{"formula": "ZrN", "sg": "Fm-3m", "case": "Be migration by the interstitial mechanism", "xc": "RPBE on r2SCAN geometries", "remark": "not checked against measurements", "migration barrier (in all three dimensions) [eV]": 1.24, "solution energy at the highest saddle (against bulk Be) [eV]": 5.66}
{"formula": "cubic RhAl", "sg": "Pm-3m", "case": "substitutional platinum on the aluminum site", "xc": "optB86b-vdW on r2SCAN geometries", "remark": "not checked against measurements", "solution energy (against bulk Pt and bulk Al) [eV]": 2.11}
{"formula": "Al-vacancy defect near the interface of pseudomorphically strained Al0.5Ga0.5N on GaN(0001)", "case": "4.1 Å into the Al0.5Ga0.5N from interface 1, the Ga face, (0001), of GaN against Al0.5Ga0.5N, at a site bonded to 4 N", "xc": "hybrid DFT (HSE06)", "remark": "one site in one model; a metastable level; a broken-symmetry spin state; this method missed its lab check", "transition level above valence band of GaN (+1/0) [eV]": 0.71, "transition level below conduction band of GaN (+1/0) [eV]": 2.50, "transition level above valence band of Al0.5Ga0.5N (+1/0) [eV]": 0.98, "transition level below conduction band of Al0.5Ga0.5N (+1/0) [eV]": 3.17}
{"formula": "the reaction Rh(MeCp)(chd)(g) + 63/2 H2O2(g) → Rh(s) + 12 CO2(g) + 39 H2O(g)", "case": "chd: 1,3-cyclohexadiene", "xc": "r2SCAN+rVV10//rev-vdW-DF2", "remark": "this method missed its lab check, putting depositions too far uphill", "electronic reaction energy [eV]": -101.14, "reaction free energy with each gas at 1 bar (200 °C) [eV]": -113.74, "reaction free energy with each gas at 1 bar (300 °C) [eV]": -116.24, "reaction free energy with each gas at 1 bar (400 °C) [eV]": -118.66}
{"formula": "gaseous IrOF", "case": "name: fluorooxoiridium", "xc": "B2GP-PLYP-D3(BJ)//ωB97X-D3(BJ)", "remark": "not checked against measurements; this method's vertical and adiabatic electronic energies are in an impossible order, so at least one is poor", "vertical ionization energy [eV]": 10.62}
{"formula": "amorphous In-Ga oxide (In:Ga = 1:1)", "case": "O atom (bonded to 3 In and 1 Ga; 3.46 Å from the defect) at interstitial H (charge +1; as a hydroxyl; nearest metals Ga at 2.4 Å, Ga at 2.5 Å, In at 2.6 Å, In at 2.6 Å and In at 2.7 Å)", "xc": "DFT (r2SCAN)", "remark": "such values missed their lab check; a learned potential made the glass", "quadrupole coupling C_Q of ¹⁷O [MHz]": 3.13, "field-gradient asymmetry η": 0.38}
{"formula": "gaseous SbCl2(SH)", "case": "name: dichloro(sulfanyl)antimony", "xc": "G0W0@ωB97X-D3(BJ)//ωB97X-D3(BJ)", "remark": "not checked against measurements", "binding energy of occupied level 8 (counted from the highest, with levels of like energy grouped) [eV]": 14.8, "binding energy of occupied level 9 (counted from the highest, with levels of like energy grouped) [eV]": 18.1, "binding energy of occupied level 10 (counted from the highest, with levels of like energy grouped) [eV]": 23.1, "binding energy of occupied level 11 (counted from the highest, with levels of like energy grouped) [eV]": 24.9, "binding energy of occupied level 12 (counted from the highest, with levels of like energy grouped) [eV]": 25.7}
{"formula": "H3PO4-assisted hydrolysis of the Ge–Ge bond in the germanium cluster model Ge(OH)3-GeH3 in aqueous solution", "case": "3 further explicit waters, etchant at 1 mol/L, associative path", "xc": "r2SCAN-D4/SMD//B3LYP-D4", "remark": "this method missed its lab check", "Gibbs energy of the reactant complex relative to the separated reactants (25 °C) [kJ/mol]": 15.5, "Gibbs energy of the first intermediate relative to the separated reactants (adduct, 25 °C) [kJ/mol]": 43.9, "Gibbs energy of the second transition state relative to the separated reactants (Ge-O forms and H transfer, 25 °C) [kJ/mol]": 87.7, "Gibbs energy of the second intermediate relative to the separated reactants (adduct, 25 °C) [kJ/mol]": 85.7, "Gibbs energy of the third transition state relative to the separated reactants (Ge-O breaks, 25 °C) [kJ/mol]": 109.5, "Gibbs energy of the third intermediate relative to the separated reactants (adduct, 25 °C) [kJ/mol]": 51.3}
{"formula": "a-Si3N4 with NH2 and NH (reconstructed) + 6.9 HF nm⁻²", "case": "recoil ejection of SiF2 from the surface, kick along the outward normal to the group SiF2 as a whole, which has 2 Si-N bonds to the surface and whose Si lies 3.41 Å below the highest atom, 1.16 nm² cell at 0 K, one trajectory after a recoil of 14.59 eV, the departing fragment being the kicked atoms with any ligands that hung on them, less any that have broken away", "xc": "r2SCAN molecular dynamics", "remark": "a learned potential made the glass", "greatest force pulling the departing fragment back [eV/Å]": 7.91, "rise of the departing fragment at the greatest force [Å]": 1.00}
{"formula": "interstitial F at the coincidence interface of B20 CoSi(001) with Ti(0001)", "case": "one solute atom per 1.15 nm², matched at 6:15 surface cells, rotated by 0°, Ti strained by 3.4% and -0.5%", "xc": "DFT (PBEsol)", "remark": "not checked against measurements; an idealized interface, with no sites tried inside the Ti; the partner has distorted; a lower, rearranged form isn't counted; the interface was relaxed in a higher electronic state", "segregation energy from an interstitial site in bulk CoSi (negative if bound) (most stable site) [eV]": -6.37}
{"formula": "bare monoclinic HfO2(001)", "case": "F atom (bonded to S; one of 5 alike) of intact adsorbed SF6, coverage 0.95 per nm²", "xc": "r2SCAN on r2SCAN+rVV10 geometries", "remark": "the surface is metastable, as it has a lower form", "Bader charge of F (ground state) [e]": -0.66, "range of the initial-state F 1s shifts over the like atoms (highest less lowest) [eV]": 0.16}
{"formula": "(101)-oriented alpha-cristobalite SiO2 with 4.9 Q3 Si-OH surface sites per nm²", "case": "band of the skeletal bend at CH bonded to two C and Hf (mixed with the bend of CH bonded to two C and Hf; skeletal bend at Hf bonded to 10 C, Cl and O; the higher in wavenumber of 2 such; 4 modes per cell) at the reacting site before the step O-Hf(C5H5)2Cl* + H2O → O-Hf(C5H5)2(OH)* + HCl (earlier: HfCp2Cl2 binds at O-H and loses Cl as HCl), 1.6 nm² cell", "xc": "rev-vdW-DF2", "remark": "not checked against measurements", "infrared intensity (per cell, field normal to the surface) [km/mol]": 1.0}
{"formula": "isolated Fe(CO)3(py) complex splitting into Fe(CO)3 and pyridine", "case": "py: pyridine", "xc": "B2GP-PLYP-D3(BJ)//ωB97X-D3(BJ)", "remark": "not checked against measurements; spin-contaminated", "bond dissociation energy at 0 K [eV]": 1.02}
{"formula": "amorphous indium gallium zinc oxide with an atomic ratio of In:Ga:Zn = 5:1:3", "case": "Ga atom (bonded to 4 O; 3.37 Å from the defect) at an O vacancy holding one H (charge +1; as H on metal; the missing O was bonded to 3 In and 1 Zn; nearest metals Zn at 1.9 Å, In at 2.1 Å, In at 2.2 Å, In at 2.8 Å and Zn at 3.0 Å)", "xc": "DFT (r2SCAN)", "remark": "not checked against measurements; a learned potential made the glass; without the cell's charged background, about 0.2 eV higher per unit of positive charge; with the core hole its sign may differ", "initial-state Ga 1s binding-energy shift (relative to its element's mean in the defect-free film) [eV]": 0.31, "initial-state Ga 1s binding-energy shift (relative to the same atom without the defect) [eV]": 0.00}
{"formula": "alpha-Al2O3", "sg": "R-3c", "case": "Ta on Al's site, net spin 0 μB at charge +2 and 1 μB at charge +1", "xc": "DFT (r2SCAN)", "remark": "this method missed its lab check", "transition level above valence band (+2/+1) [eV]": 3.72, "transition level below conduction band (+2/+1) [eV]": 3.43}
{"formula": "LaF3(0001)", "case": "ligand transfer F* + Zn(C2H5)2 → C2H5* + ZnF(C2H5), which hands C2H5 to a top La atom (originally bonded to 9 F), 1.33 nm² cell", "xc": "transition-state theory on rev-vdW-DF2//r2SCAN+rVV10", "remark": "r2SCAN+rVV10 missed its lab check on barriers; a lower path may exist; the barrier may be largely the molecule's release from another site; the products lie above the transition state", "log10 of the rate of crossing the barrier in s⁻¹ (from the gas at 1 Torr, per free site, 150 °C)": -13.8, "log10 of the rate of crossing the barrier in s⁻¹ (from the gas at 1 Torr, per free site, 250 °C)": -11.1, "log10 of the rate of crossing the barrier in s⁻¹ (from the gas at 1 Torr, per free site, 350 °C)": -9.2, "log10 of the rate constant of crossing the barrier in s⁻¹ (from the adsorbed state, 150 °C)": -6.8, "log10 of the rate constant of crossing the barrier in s⁻¹ (from the adsorbed state, 250 °C)": -3.1, "log10 of the rate constant of crossing the barrier in s⁻¹ (from the adsorbed state, 350 °C)": -0.6}
{"formula": "diamond-cubic Ge", "sg": "Fd-3m", "case": "C on Ge's site next to a vacancy of Ge, at the measured lattice, charge -2, spin 1, about Cs symmetry", "xc": "r2SCAN on HSE06 geometries", "net spin on all the C atoms [electrons]": 0.58, "net spin on all the Ge atoms [electrons]": 1.42}
{"formula": "tetragonal BaTiO3", "sg": "P4mm", "case": "Ce on Ti's site, with the pure elements as reservoirs", "xc": "rev-vdW-DF2 with HSE06 band edges", "remark": "the perfect host is probably unstable at 0 K; not checked against measurements", "formation energy with Fermi level in mid gap [eV]": 0.79, "most stable charge with Fermi level in mid gap [e]": 0.00}
{"formula": "amorphous In-Ga oxide (In:Ga = 1:2)", "case": "O atom (bonded to 3 Ga; 2.79 Å from the defect) at an O vacancy holding one H (charge -1; as H on metal; the missing O was bonded to 1 In and 3 Ga; nearest metals Ga at 1.7 Å, Ga at 1.9 Å, Ga at 2.2 Å, In at 2.5 Å and Ga at 3.4 Å)", "xc": "DFT (r2SCAN)", "remark": "such values missed their lab check; a learned potential made the glass; it may ionize in a larger cell; metals trap two of the electrons, and in HSE06 such forms are almost never as stable as charge +1", "quadrupole coupling C_Q of ¹⁷O [MHz]": -5.00, "field-gradient asymmetry η": 0.89}
{"formula": "tetragonal SrTiO3", "sg": "I4/mcm", "case": "Ir on Ti's site, charge -1, atom: O with 1 Ti at 1.88 Å, 1 Ir at 2.01 Å and 4 Sr at 2.68 to 2.85 Å, 2.0 Å from the defect", "xc": "PBEsol ΔSCF on r2SCAN geometries", "remark": "such values missed their lab check", "core-level O 1s binding-energy shift (relative to the same site in the perfect crystal) [eV]": 0.60, "core-level O 1s binding-energy shift (relative to the mean over O's sites in the perfect crystal) [eV]": 0.60}
{"formula": "wurtzite GaN", "sg": "P63mc", "case": "Cd on Ga's site next to Zn on Ga's site, net spin 2 μB at charge 0 and 1 μB at charge -1", "xc": "hybrid DFT (HSE06)", "remark": "from an extrapolated curve; such barriers missed their lab check, and real ones can be far lower", "classical capture barrier from the configuration-coordinate curves (hole capture at charge -1) [eV]": 0.00, "Marcus capture barrier (hole capture at charge -1) [eV]": 0.00}
{"formula": "interstitial boron near the interface between amorphous Al2O3 and the underlying amorphous InGaZn4O7", "case": "1.2 Å into the amorphous InGaZn4O7 from interface 1, bonded to 3 O at charge +3, bonded to 3 O at charge +1", "xc": "DFT (r2SCAN)", "remark": "one site in one model; a metastable level in HSE06; the glass itself may hold the carrier; includes a wider rearrangement of the stack; not converged with the cell's size; its depth differs with its charge; the same calculation in HSE06 missed its lab check", "transition level above valence band of amorphous InGaZn4O7 (+2/+1) [eV]": 0.80}
{"formula": "clean Si-Co-Si trilayer-terminated CoSi2(111)", "case": "surface Co atom (bonded to 7 Si, and to Al of the adsorbate; 0.6 Å below the adsorbate-free surface's top heavy atom) beside intact adsorbed Al(NMe2)3, coverage 0.91 per nm²", "xc": "RPBE ΔSCF on r2SCAN+rVV10 geometries", "remark": "its lab check passed, but had no case like this", "core-level Co 2p3/2 binding-energy shift (relative to the substrate's own line) [eV]": 0.02}
{"formula": "tetragonal P4mm PbZr0.5Ti0.5O3(001) ferroelectric capacitor with Ir(001) electrodes under short-circuit boundary conditions", "case": "16 cation planes thick, ending in (Zr,Ti)O2 below and PbO above, ordered alloy, fcc Ir strained to fit the film, abrupt single-domain model, polarized toward the top interface", "xc": "RPBE on r2SCAN+rVV10 geometries", "remark": "not checked against measurements", "out-of-plane electric field in the film (negative if it opposes the polarization) [MV/cm]": 0.6}
{"formula": "cubic GaSb", "sg": "F-43m", "case": "C_Sb substitutional defect at a 90° Shockley partial with Ga core, Burgers vector 1/6⟨112⟩, line along ⟨110⟩, glide plane (111), core structure: glide set, with the double-period reconstruction, one defect per 17.3 Å of line", "xc": "HSE06 on r2SCAN geometries", "remark": "the same calculation in r2SCAN missed its lab check in Si; includes the potential of a charged line, which depends on the cell; an electronic state is unsure", "binding energy to the dislocation (positive if they attract, Fermi level 0.1 eV above the valence band) [eV]": 0.71, "binding energy to the dislocation (positive if they attract, Fermi level 0.68 eV above the valence band) [eV]": 0.21}
{"formula": "initially bare diamond(100), with symmetric dimers (2×1), after adsorbing 4.0 HCl per nm²", "case": "removal of one surface atom as CCl2(g), 1.01 nm² cell", "xc": "RPBE//r2SCAN+rVV10", "remark": "not checked against measurements; an upper bound; r2SCAN+rVV10's magnetism here may be an artefact", "removal energy (at the easiest site found, with any ligands taken from the surface) [eV]": 7.85}
{"formula": "clean wurtzite ZnO(10-10)", "case": "Mo atom (bonded to 2 O and 2 Cl, and to O of the surface) of intact adsorbed MoO2Cl2, coverage 0.75 per nm²", "xc": "r2SCAN on r2SCAN+rVV10 geometries", "remark": "partly dissociated, with a bond stretched by over 18%; at best metastable, as a reacted form is lower", "Bader charge of Mo (ground state) [e]": 2.55}
{"formula": "interstitial H in amorphous Ga-Zn oxide (Ga:Zn = 1:5)", "case": "150-atom sample no. 2, Fermi level at the conduction band minimum, against ½H2", "xc": "DFT (r2SCAN)", "remark": "a learned potential made the glass; not checked against measurements", "formation energy at the most stable site (charge +1) [eV]": -1.44}
{"formula": "initially bare TiN(100), with N replaced by O at 5.6 per nm²", "case": "recoil ejection of TiO from the surface, kick along the outward normal to the group TiO as a whole with ligands that it shared with its neighbours, which has 3 Ti-N, 1 Ti-O and 4 O-Ti bonds to the surface and whose Ti lies 0.27 Å below the highest atom, 0.71 nm² cell at 0 K", "xc": "r2SCAN molecular dynamics", "remark": "not checked against measurements", "outward kinetic energy left to the TiO once it has escaped (estimated after a recoil of 11.17 eV) [eV]": 0.59, "outward kinetic energy left to the TiO once it has escaped (estimated after a recoil of 11.83 eV) [eV]": 1.43, "outward kinetic energy left to the TiO once it has escaped (estimated after a recoil of 13.27 eV) [eV]": 2.97, "outward kinetic energy left to the TiO once it has escaped (estimated after a recoil of 16.7 eV) [eV]": 6.43}
{"formula": "abstraction reaction SiH(CH3)3 + Cl → SiH(CH2)(CH3)2 + HCl in the gas phase", "xc": "CCSD(T)//ωB97X-D3(BJ)", "reaction enthalpy at 298 K [kJ/mol]": -5.3}
{"formula": "interstitial H near the Si(001)/HfSiO4 interface", "case": "0.6 Å into the Si from interface 1, the upper (001) face of Si against HfSiO4, bonded to 1 O at charge +1, bonded to 2 Hf at charge -1", "xc": "hybrid DFT (HSE06)", "remark": "one site in one model", "net spin moment (charge state 0) [μB]": 1, "length of the H atom's shortest bond, to Si (charge state 0) [Å]": 1.573, "intrinsic atomic orbital (IAO) charge of the H atom (charge state 0) [e]": -0.10, "largest Hirshfeld spin of one atom, on Si (charge state 0) [μB]": 0.18}
{"formula": "reaction Ni(PF3)4* → Ni(PF3)3* + PF3* on Ni/Si-terminated NiSi(111) precovered with 3.9 CH3 per nm²", "case": "1.54 nm² cell", "xc": "RPBE//rev-vdW-DF2", "remark": "the barrier may be too high, as the path starts above the reactants' lowest state; the reactant is unbound in this method, so this means little", "activation barrier from the adsorbed reactant [eV]": 2.54}